| Crystal | Symmetry | Case | Functional | Remark | Result |
|---|---|---|---|---|---|
| monoclinic Mo₃Ti₅C₂N₂ | C2 | - | PBEsol | - | density of states N(E) averaged over approximately EF ± 0.4 eV 0.650 states/eV per atom |
| trigonal NbTa₂SiC₄ | P3m1 | Ge substituting for C (Ge(C)) (next to 1 Nb and 3 Ta), 1 out of 16 | HISS | - | density of states N(E) averaged over approximately EF ± 0.4 eV 0.290 states/eV per atom |
| orthorhombic MnFe₅GeGa | Amm2 | - | HSE06 | - | density of states N(E) averaged over approximately EF ± 0.4 eV 0.329 states/eV per atom; spin polarization near EF -19.52 %; largest local spin magnetic moment μ_spin 3.990 Bohr magnetons |
| Ti4MoNi | P4/mmm | neutral Ni vacancy, 24-atom cell | r2SCAN | - | density of states N(E) averaged over approximately EF ± 0.4 eV 1.423 states/eV per atom |
| rhombohedral Rh₃Ca₂P | R-3m | Pd substituting for Rh (Pd(Rh)), 1 out of 12 | r2SCAN | - | density of states N(E) averaged over approximately EF ± 0.4 eV 0.440 states/eV per atom |
| paramontroseite VO₂ | - | Mn substituting for vanadium (Mn(V)), with 25% manganese | rSCAN | - | density of states N(E) averaged over approximately EF ± 0.4 eV 0.319 states/eV per atom; spin polarization near EF 97.66 %; cell spin magnetic moment 6 Bohr magnetons; largest local spin magnetic moment μ_spin 3.015 Bohr magnetons |
| LiFeO3 | Pnna | - | PBEsol | not the ground state | density of states N(E) averaged over approximately EF ± 0.4 eV 0.335 states/eV per atom; spin polarization near EF 19.75 %; largest local spin magnetic moment μ_spin 2.079 Bohr magnetons |
| monoclinic PdRhLa₂Ge₄ | Pm | - | HISS | - | density of states N(E) averaged over approximately EF ± 0.4 eV 0.353 states/eV per atom |
| trigonal NbZr₄HfN₆ | P3m1 | H substituting for N (H(N)) (site 6 of 6), 1 out of 18 | r²SCAN+SOC | - | density of states N(E) averaged over approximately EF ± 0.4 eV 0.301 states/eV per atom |
| monoclinic Ba₄C₄BrCl | C2 | - | LDA | doubtful: the average over energy may be far from the value at the Fermi level itself, and can even change the other way | density of states N(E) averaged over approximately EF ± 0.4 eV 0.362 states/eV per atom |
| Sc5Fe2Cu | Fmmm | Ag substituting for Cu, 1 in 4 | PBEsol | - | density of states N(E) averaged over approximately EF ± 0.4 eV 1.110 states/eV per atom |
| Ta2WN3 | P-6m2 | neutral N vacancy (next to 3 Ta and 3 W), 24-atom cell | MS-PBEl | - | density of states N(E) averaged over approximately EF ± 0.4 eV 0.246 states/eV per atom |
| TaIr2Cu | P4/mmm | - | HISS | - | density of states N(E) averaged over approximately EF ± 0.4 eV 0.170 states/eV per atom |
| Rh2Al5 | P63/mmc | Mg substituting for Rh (12-fold site), 1 in 8 | PBEsol | - | density of states N(E) averaged over approximately EF ± 0.4 eV 0.261 states/eV per atom |
| SrAuSi | P3m1 | neutral Au vacancy, 54-atom cell | optB88-vdW | - | density of states N(E) averaged over approximately EF ± 0.4 eV 0.575 states/eV per atom |
| Sr3NbAl2O9 | P-3m1 | - | LDA | - | density of states N(E) averaged over approximately EF ± 0.4 eV 0.342 states/eV per atom |